{"formula": "Cu2Sc3Zn", "sg": "P4/mmm", "case": "under uniaxial strain of +0.5% in the [110] direction", "xc": "rMS-RPBEl", "density of states within about 0.2 eV of the Fermi level [states/eV per atom]": 0.662, "energy relative to the unstrained cell [meV/atom]": 0.060, "uniaxial stress, positive in tension [GPa]": 0.545}
{"formula": "strontium orthosilicate (Sr2SiO4)", "sg": "I4/mmm", "xc": "RPA@r2SCAN", "formation energy [eV per atom]": -3.13, "experiment": "Sr2SiO4 (phase not stated): formation enthalpy = -2304.5 kJ/mol (298 K)"}
{"formula": "chalcopyrite magnesium silicon arsenide", "case": "pressure: 1 GPa", "xc": "r2SCAN+D3(BJ)-ATM", "remark": "without LO-TO splitting", "highest zone-center phonon frequency [cm⁻¹]": 404}
{"formula": "S2TeZn3", "sg": "P3m1", "case": "-1% (0001) biaxial strain", "xc": "PBEsol on HSE06 bands with spin–orbit coupling", "electron mobility at 300 K (mean over directions) [cm²/(V s)]": 459.1, "electron mobility at 300 K (in the strained plane, on average) [cm²/(V s)]": 441.4, "electron mobility at 300 K (normal to the strained plane) [cm²/(V s)]": 494.7, "hole mobility at 300 K (mean over directions) [cm²/(V s)]": 112.5, "hole mobility at 300 K (in the strained plane, on average) [cm²/(V s)]": 167.9, "hole mobility at 300 K (normal to the strained plane) [cm²/(V s)]": 1.835}
{"formula": "Ag3Br5Na2", "sg": "C2/m", "xc": "evGW0@r2SCAN", "calculated smallest direct gap [eV]": 3.508}
{"formula": "MgVI4", "sg": "R-3m", "xc": "HSE06+D3(BJ)", "formation energy [eV per atom]": -1.45}
{"formula": "V3N", "sg": "P6322", "case": "on the lattice of Co3N", "xc": "HSE", "calculated band gap [eV]": 0.00, "experiment": "unstrained V3N (phase not stated): band gap = 0 eV (metallic, no gap)"}
{"formula": "C2NTi3", "sg": "I4/mmm", "case": "at the lattice parameters of Zr3C2N", "xc": "r²SCAN", "mean distance to the nearest neighbour [Å]": 2.324, "mean distance from the Ti site to its 6 nearest neighbours [Å]": 2.335}